First-principles data

Formula, Space group, Case, Theory, Remark, Result
3C-SiC, -, "carbon divacancy (V_C–V_C), ground-state structure at each charge state q", DD-r²SCAN, not checked against measurements, "E(0/+) - E_VBM 1.98 eV; pressure coefficient of the (+1/0) charge transition level with respect to the valence band edge 6 meV/GPa; pressure coefficient of the (+1/0) transition level relative to the conduction band, as depth below the CBM -7 meV/GPa"
molybdenite (MoS2), "P6_3/mmc, hexagonal", B substituting for Mo (B_Mo), G0W0@r²SCAN + r²SCAN+rVV10 relaxation energies, a doubtful quasiparticle; not converged with the cell's size; not checked against measurements, E(-/0) - E_VBM 0.41 eV
alpha-AlF3, -, As substituting for Al (As_Al), DD-RSH-CAM, the host's gap may be too wide, E(0/2+) - E_VBM 7.58 eV; E_CBM - E(0/2+) 7.93 eV; E(-/0) - E_VBM 11.93 eV; E_CBM - E(-/0) 3.59 eV; E(2-/-) - E_VBM 12.20 eV; E_CBM - E(2-/-) 3.32 eV
substitutional Os on the W site in freestanding 2H-WSe2 monolayer, -, -, r²SCAN+rVV10 + SOC, such values missed their lab check, E(+/2+) - E_VBM -0.47 eV; E_CBM - E(+/2+) 1.88 eV; ε(+2/+1) vs. vacuum -5.56 eV; E(0/+) - E_VBM 0.31 eV; E_CBM - E(0/+) 1.10 eV; ε(+1/0) vs. vacuum -4.78 eV
C-type Dy2O3, -, B substituting for O (B_O), HSE06, a charge may not be stable; the host's gap may be too narrow; 4f levels left out, E(3-/-) - E_VBM 5.38 eV; E_CBM - E(3-/-) 0.09 eV
an extra Al atom in amorphous SiO2, -, mean over cells' lowest sites, HSE06 on r²SCAN geometries, not checked against measurements; a learned potential made the glass, E(+/3+) - E_VBM 2.44 eV; E(0/+) - E_VBM 5.02 eV
ZnO, -, "O vacancy (V_O), total spin moment of 1 μB in the +1 charge state and 0 μB in the 0 charge state", HSE06, one charge is never the lowest (negative U), E(0/+) - E_VBM 1.38 eV; E_CBM - E(0/+) 1.17 eV
Mg atom dissolved interstitially in amorphous GeO2, -, average of the lowest-energy sites of the cells, r²SCAN+rVV10 on r²SCAN geometries, "not checked against measurements; a learned potential made the glass; a charge between them is left out, as it didn't stay on the guest", E(0/2+) - E_VBM 2.29 eV
hexagonal La2O3, "P-3m1, trigonal", "Br substituting for O (Br_O), site 1a, local environment La: 6, O: 6, mean bond length at the site 2.94 Å", DD-RSH-CAM, r2SCAN misplaces the host's 4f levels; a less sure level; may be too shallow; the host's gap may be too wide; this method missed its lab check, E(0/+) - E_VBM 5.53 eV; E_CBM - E(0/+) 0.76 eV
cubic Y2O3, Ia-3, interstitial Ag, DD-RSH-CAM, a lower state may be missing; the carriers may be the host's own; less sure for a partly filled d or f shell; the host's gap may be too wide; this method missed its lab check, E(+/2+) - E_VBM 1.69 eV; E_CBM - E(+/2+) 5.39 eV
h-BN, "P6_3/mmc, hexagonal", H interstitial defect (H_i), DD-RSH-CAM, this method missed its lab check, E(-/+) - E_VBM 3.83 eV; E_CBM - E(-/+) 2.90 eV
HfZrO4, "P2_1, monoclinic", "As substituting for Zr (As_Zr), ordered alloy", HSE06, the host's gap may be too narrow; this method missed its lab check, E(-/+) - E_VBM 2.54 eV; E_CBM - E(-/+) 3.21 eV
InGaZnO4, "P2/m, monoclinic", "Li–Zn defect pair (Li_Zn–Zn_Ga), ordered-cation model, ground-state structure for each q", HSEsol, not checked against measurements, "E(-/0) - E_VBM 0.74 eV; pressure coefficient of the (0/-1) charge transition level with respect to the valence band edge -28 meV/GPa; pressure coefficient of the (0/-1) transition level relative to the conduction band, as depth below the CBM 51 meV/GPa"
corundum (Al2O3), -, Ti interstitial defect (Ti_i), r²SCAN with HSE06 band edges, a lower state may be missing; less sure for a partly filled d or f shell; the host's gap may be too narrow, E(+/2+) - E_VBM 5.68 eV; E_CBM - E(+/2+) 2.43 eV; E(0/+) - E_VBM 7.00 eV; E_CBM - E(0/+) 1.11 eV
nitrogen adatom on free-standing single-layer phosphorene, -, -, r²SCAN+rVV10, the same atoms are lower as another defect; such values missed their lab check, E(0/+) - E_VBM 0.14 eV; E_CBM - E(0/+) 0.89 eV; ε(+1/0) vs. vacuum -5.06 eV; E(-/0) - E_VBM 0.70 eV; E_CBM - E(-/0) 0.33 eV; ε(0/-1) vs. vacuum -4.50 eV
C, "Fd-3m, cubic", "substitutional Be impurity (Be_C), total spin moment of 3 μB in the +1 charge state and 2 μB in the 0 charge state", DD-r²SCAN, the spin is unsure, E(0/+) - E_VBM 0.22 eV; E_CBM - E(0/+) 5.37 eV
2H-MoSe2, P63/mmc, Nb on Mo's site, DD-RSH-CAM, may be too deep; less sure for a partly filled d or f shell; this method missed its lab check, E(-/0) - E_VBM 0.20 eV; E_CBM - E(-/0) 1.19 eV
ScAl7N8, "Cm, monoclinic", "Ru interstitial defect (Ru_i), ordered alloy", DD-RSH-CAM, a lower state may be missing; less sure for a partly filled d or f shell; this method missed its lab check, E(2+/3+) - E_VBM 1.45 eV; E_CBM - E(2+/3+) 4.56 eV; E(+/2+) - E_VBM 3.73 eV; E_CBM - E(+/2+) 2.28 eV; E(0/+) - E_VBM 4.01 eV; E_CBM - E(0/+) 2.01 eV
W adatom on the S side of free-standing monolayer Janus 2H-WSSe, -, -, r²SCAN+rVV10, the same atoms are lower as another defect; such values missed their lab check, E(0/+) - E_VBM 0.43 eV; E_CBM - E(0/+) 1.42 eV; ε(+1/0) vs. vacuum -5.23 eV; E(-/0) - E_VBM 1.63 eV; E_CBM - E(-/0) 0.22 eV; ε(0/-1) vs. vacuum -4.03 eV
free-standing single layer of 1T-PtSe2 with one adsorbed platinum atom, -, -, r²SCAN+rVV10 + SOC, such values missed their lab check, E(0/+) - E_VBM 0.08 eV; E_CBM - E(0/+) 1.32 eV; ε(+1/0) vs. vacuum -5.67 eV; E(-/0) - E_VBM 1.30 eV; E_CBM - E(-/0) 0.09 eV; ε(0/-1) vs. vacuum -4.45 eV
ferroelectric orthorhombic HfO2, -, Si substituting for Hf (Si_Hf), HSE06, a charge may not be stable; the host's gap may be too narrow, E(-/0) - E_VBM 4.96 eV; E_CBM - E(-/0) 1.11 eV; E(2-/-) - E_VBM 5.07 eV; E_CBM - E(2-/-) 1.00 eV
GeAsSe, "Pnna, orthorhombic", B substituting for Se (B_Se), HSE06, -, E(0/+) - E_VBM 0.39 eV; E_CBM - E(0/+) 1.91 eV; E(-/0) - E_VBM 1.30 eV; E_CBM - E(-/0) 1.01 eV
low quartz (SiO2), -, "Te substituting for O (Te_O), N↑ − N↓ equivalent to 2 μB at q = +2 and 1 μB at q = +1, higher-lying local minimum at q = +1", HISS, this method missed its lab check, E(+/2+) - E_VBM 3.02 eV; E_CBM - E(+/2+) 5.95 eV
MgO, -, "B–B defect pair (B_Mg–B_Mg), ground-state structure at each charge state q", HSE06, not checked against measurements, "E(-/0) - E_VBM 6.30 eV; pressure coefficient of the (0/-1) charge transition level with respect to the valence band edge 50 meV/GPa; pressure coefficient of the (0/-1) transition level relative to the conduction band, as depth below the CBM 15 meV/GPa"